Calculated properties

(111)-oriented germanium in which every top surface atom carries one H atom, etch step (*Ge)GeH2F + HF(g) → *GeH + GeH2F2(g) (HF breaking the last Ge-Ge back bond), lateral cell size: 1.25 nm² | RPBE//r2SCAN+rVV10 (remark: r2SCAN+rVV10 missed its lab check on barriers) | ΔE‡ relative to the adsorbed reactants: 1.77 eV | transition-state energy minus the sum of the isolated reactant energies: 1.63 eV | reverse activation energy relative to the adsorbed products: 1.73 eV
hydroxylated (0001) surface of hexagonal La$_2$O$_3$ with 10.0 OH groups per nm², C atom (in C8H20N2OTa; bonded to N and 3 C) of the adsorbed product of the step O-Ta(NtBu)(NEt2)2* + H2O → O-Ta(NtBu)(NEt2)(OH)* + HNEt2 (earlier: Ta(NtBu)(NEt2)3 binds at O-H and loses NEt2 as HNEt2), coverage 0.83 × 10¹⁴ cm⁻² | r2SCAN ΔSCF on r2SCAN+rVV10 geometries (remark: its lab check passed, but had no case like this; one of several forms of this termination; the surface is metastable, as it has a lower form; the product may have lower forms; a little less sure, as it converged slowly) | E$_B$(C 1s) (adsorbate-free surface E$_{vac}$ = 0, calibrated to one experimental line): 289.49 eV
fluorinated rutile SnO2(110), with 4.7 terminal F and 4.7 bridging F per nm², band of the symmetric Sn-F stretch of F bonded to two Sn (6 modes per cell), slab model with a cell area of 1.3 nm² | DFT (PBEsol) (remark: not checked against measurements; rough, from few k-points) | I$_{IR}$ per cell (in-plane, x + y): 0.1 km/mol
isolated Nb atom on a suspended pristine 1T-SnS$_2$ monolayer | HSE06+rVV10 on r2SCAN+rVV10 geometries (remark: not checked against measurements; may not be converged; assumes that the spin changes freely; a lower state that displaces an atom of the sheet isn't counted) | out-of-plane migration barrier through the layer, starting at the deepest site: 1.98 eV
gaseous MgCp(OSiMe3), name: (cyclopentadienyl)(trimethylsiloxo)magnesium | G0W0@ωB97X-D3(BJ)//ωB97X-D3(BJ) (remark: not checked against measurements) | IE of occupied level 14, numbered from the top with degenerate levels merged: 22.4 eV | IE of occupied level 15, numbered from the top with degenerate levels merged: 22.8 eV | IE of occupied level 16, numbered from the top with degenerate levels merged: 27.3 eV | IE of occupied level 17, numbered from the top with degenerate levels merged: 28.0 eV
Si, substitutional Te neighboring substitutional Te (TeSi–TeSi), ground-state structure at each charge state q | HSE06 hybrid DFT | algebraically smallest eigenvalue of P$_{ij}$, the elastic dipole tensor, in the +2 charge state with E$_F$ at the valence-band edge (positive if the crystal expands): 13.6 eV | P$_2$ (principal elastic dipole components ordered P$_1$ ≤ P$_2$ ≤ P$_3$, positive = expansive), q = +2, E$_F$ = E$_{VBM}$: 13.6 eV | P$_{max}$(q = +2, E$_F$ = E$_{VBM}$), largest eigenvalue of the elastic dipole tensor (positive = expansion): 20.5 eV
NH$_2$/NH-terminated β-Si$_3$N$_4$(0001) (6.0 NH$_2$ nm⁻², 6.0 NH nm⁻²), band of the scissor of NH2 bonded to Si (one mode per cell) at the reacting site after the step N-HfCl3* + N2H4 → N-HfCl2(NHNH2)* + HCl (earlier: HfCl4 binds at N-H and loses Cl as HCl), slab model with a cell area of 1.5 nm² | DFT (PBEsol) (remark: not checked against measurements; the product may have lower forms) | infrared band strength per cell for out-of-plane polarisation: 13 km/mol
three-step thermal Rh ALD on Rh(211) (Rh(acac)(COD) → O$_3$ → H$_2$), doses: 10 Pa for 2 s then 100 Pa for 10 s then 100 Pa for 10 s, with 5 s purges, acac: acetylacetonate, cod: 1,5-cyclooctadiene | a mean-field microkinetic model on RPBE//rev-vdW-DF2 (worse than guessing on published processes) (remark: this model missed its lab check; every site acts as a step edge in the model; the precursor already loosens a ligand as it lands; the model has no sink for the precursor's carbon, so any that stays limits growth; saturation is unsure, as dense layers rebuild the surface; etching; that may be false, as this functional puts deposition too far uphill; the outcome rests on a by-product's vapour pressure, which is very unsure; etching may be this functional's error) | net Rh loading per cycle at T = 400 °C: -3.0 atoms/nm²